First-principles data

At the r2SCAN+rVV10 level, S4SbTi in C2/m, monoclinic shows an exfoliation energy (E_exf) of 17.7 meV Å⁻², an exfoliation energy of 66 meV atom⁻¹, a monolayer density of states at the Fermi level of 0.40 per eV per atom, a work function of the layer of 5.93 eV and a monolayer thickness between outermost atomic centers of 2.90 Å.
At the r2SCAN+rVV10 level, Tm2Te5 in Cmcm (remark: 4f levels left out) shows an exfoliation energy (E_exf) of 23.7 meV Å⁻², an exfoliation energy of 32 meV atom⁻¹, a monolayer density of states at the Fermi level of 0.15 per eV per atom, a work function of the layer of 4.85 eV and a monolayer thickness between outermost atomic centers of 17.75 Å.
At the r2SCAN+rVV10 level, GeMnSe3 in P21/m, monoclinic shows an exfoliation energy (E_exf) of 20.2 meV Å⁻², an exfoliation energy of 48 meV atom⁻¹, an exfoliation energy relative to a lower-energy bulk stacking of 21.7 meV Å⁻², a monolayer density of states at the Fermi level of 0.39 per eV per atom and a work function of the layer of 5.41 eV.
At the r2SCAN+rVV10 level, Ba4Te3 in R-3m shows an exfoliation energy (E_exf) of 48.0 meV Å⁻², an exfoliation energy of 143 meV atom⁻¹, a monolayer density of states at the Fermi level of 0.65 per eV per atom, a work function of the layer of 3.16 eV and a monolayer thickness between outermost atomic centers of 12.32 Å.
According to r2SCAN+rVV10, NpGeBr6 in C2/m has an exfoliation energy (E_exf) of 12.8 meV Å⁻², an exfoliation energy of 72 meV atom⁻¹ and an ionization potential (IP) of the isolated layer of 6.77 eV.
According to r2SCAN+rVV10, BaGeIr in P4/nmm, tetragonal has an exfoliation energy (E_exf) of 38.6 meV Å⁻², an exfoliation energy of 113 meV atom⁻¹, a monolayer density of states at the Fermi level of 0.69 per eV per atom, a work function of the layer of 2.70 eV and a single-layer total magnetization of 0.51 μB per formula unit.
At the r2SCAN+rVV10 level, Ni5Se2Si in I4/mmm, tetragonal shows an exfoliation energy (E_exf) of 30.0 meV Å⁻², an exfoliation energy of 47 meV atom⁻¹, a monolayer density of states at the Fermi level of 0.44 per eV per atom, a work function of the layer of 4.76 eV and a monolayer thickness between outermost atomic centers of 6.33 Å.
At the r2SCAN+rVV10 level, P2PtS6 in R3, rhombohedral shows an exfoliation energy (E_exf) of 17.1 meV Å⁻², an exfoliation energy of 55 meV atom⁻¹ and an ionization potential (IP) of the isolated layer of 6.43 eV.
At the r2SCAN+U+rVV10 level, Ni3(PO4)2·8H2O in C2/m shows an exfoliation energy (E_exf) of 54.5 meV Å⁻², an exfoliation energy of 65 meV atom⁻¹, an ionization potential (IP) of the isolated layer of 5.16 eV, an E_vac − E_CBM (monolayer) of 1.11 eV and a monolayer thickness between outermost atomic centers of 7.41 Å.
According to r2SCAN+rVV10, AsTe2 in P-3m1, trigonal has an exfoliation energy (E_exf) of 22.3 meV Å⁻², an exfoliation energy of 113 meV atom⁻¹, an exfoliation energy without layer relaxation of 50.4 meV Å⁻², a monolayer density of states at the Fermi level of 0.52 per eV per atom and a work function of the layer of 5.04 eV.
At the r2SCAN+rVV10 level, NbTe4V in P2/m, monoclinic shows an exfoliation energy (E_exf) of 21.6 meV Å⁻², an exfoliation energy of 84 meV atom⁻¹, an exfoliation energy relative to a lower-energy bulk stacking of 22.0 meV Å⁻², a monolayer density of states at the Fermi level of 0.29 per eV per atom and a work function of the layer of 5.02 eV.
According to r2SCAN+rVV10, SeTi in P21/m, monoclinic has an exfoliation energy (E_exf) of 30.8 meV Å⁻², an exfoliation energy of 89 meV atom⁻¹, a monolayer density of states at the Fermi level of 0.59 per eV per atom, a work function of the layer of 3.91 eV and a monolayer thickness between outermost atomic centers of 3.66 Å.
At the r2SCAN+rVV10 level, Br2SSeZr in P-1, triclinic shows an exfoliation energy (E_exf) of 13.9 meV Å⁻², an exfoliation energy of 58 meV atom⁻¹, an ionization potential (IP) of the isolated layer of 6.21 eV and an E_vac − E_CBM (monolayer) of 4.35 eV.
According to r2SCAN+rVV10, KVOBr4 in C2 has an exfoliation energy (E_exf) of 14.9 meV Å⁻², an exfoliation energy of 64 meV atom⁻¹, an ionization potential (IP) of the isolated layer of 7.10 eV and an E_vac − E_CBM (monolayer) of 6.22 eV.
According to r2SCAN+rVV10, BaH2O4Sn2 in P21/m, monoclinic has an exfoliation energy (E_exf) of 33.3 meV Å⁻², an exfoliation energy of 76 meV atom⁻¹ and an ionization potential (IP) of the isolated layer of 5.84 eV.
According to r2SCAN+rVV10, BrClIr2S2 in Pmm2, orthorhombic has an exfoliation energy (E_exf) of 17.8 meV Å⁻², an exfoliation energy of 49 meV atom⁻¹ and a work function difference ΔΦ between the two faces of the monolayer of 0.37 eV.